First-principles data

With r²SCAN, we obtain for Sr2AuSb (space group Fm-3m) (carriers: electrons, level: amset, length: 16, thickness: 5, oxide: 1, gates: 2, supply: 0.7, off: -8) an electron mobility along the channel of 344 cm²/Vs and a POP scattering rate for electrons in the channel of 21.5 per ps.